conversion of HCl + Ti(OH)₃(OSi(OH)₃) to Si(OH)₄ + TiCl(OH)₃ in water, 1 M undissociated species in pure water, implicit solvent only / DLPNO-CCSD(T)/CBS//B3LYP-D4 plus ωB97M-V/SMD solvation (remark: checked against only a few measurements) / ΔG_rxn at 25 °C: -31.6 kJ mol⁻¹
otherwise unpassivated GaN(10-10) surface, reaction Al(CH3)3(g) + NH2* → NH(Al(CH3)2)* + CH4(g) (exchange with a surface group; the two bonds swap partners) at a surface Ga atom, H on an adjacent N, 1.32 nm² surface cell / transition-state theory on rev-vdW-DF2//r²SCAN+rVV10 (remark: not checked against measurements) / common logarithm of the barrier-crossing frequency per free site, in s⁻¹, from the gas at 1 Torr and 700 °C: 1.4 / common logarithm of the barrier-crossing frequency per free site, in s⁻¹, from the gas at 1 Torr and 900 °C: 1.2 / common logarithm of the barrier-crossing frequency per free site, in s⁻¹, from the gas at 1 Torr and 1100 °C: 1.0 / log10 k_ads→TS (k in s⁻¹) at 700 °C: 5.7 / log10 k_ads→TS (k in s⁻¹) at 900 °C: 7.2 / log10 k_ads→TS (k in s⁻¹) at 1100 °C: 8.2
gas-phase ligand-exchange reaction AlH(CH₃)₂ + SiCl₄ → AlH(CH₃)Cl + SiCl₃CH₃ / PW6B95-D3(BJ)//ωB97X-D3(BJ) (remark: not checked against measurements) / activation enthalpy at 298 K relative to the separated reactants on the singlet surface: 67.9 kJ mol⁻¹
TiN (100), bare, RuO4 adsorbed on a full inhibitor layer of thiophene (bound by thiophene → C4H3S* + ½ H2; 3.9 per nm²), less one molecule per cell,, lateral cell area 1.78 nm², under 10 Pa of gas / transition-state theory on optB88-vdW//r²SCAN+rVV10 (remark: not checked against measurements; its electronic state is in doubt; with estimated vibrations) / log10 θ_eq of the intact molecule at 250 °C, neglecting reactions: 0.0
alpha-Ti [P63/mmc], Hf on Ti's site / RPBE (remark: the same calculation in PBEsol missed its lab check) / lowest principal elastic dipole moment (positive sign: defect expands the lattice): 3.5 eV / median of the three elastic dipole tensor eigenvalues (positive when the crystal tends to expand): 3.7 eV / maximum eigenvalue of the elastic dipole tensor P_ij (positive = expansive): 3.7 eV
AlN [P63mc], wurtzite structure, in uniaxial strain normal to (0001), lateral lattice held / DFT (r2SCAN) / ρv² of the slowest elastic wave at 15% elongation: 24.6 GPa
gaseous CFCl2Br, name: bromodichlorofluoromethane / ωB97M-V//ωB97X-D3(BJ) / vertical ionisation energy (VIE): 11.04 eV
SiF₄ adsorbed on Si(111) with monolayer CH₃ termination of the top Si atoms, undissociated, 0.87 molecules/nm² / ωB97M-V//r²SCAN+rVV10 (remark: not checked against measurements) / E_ads (negative for stable adsorption): -0.21 eV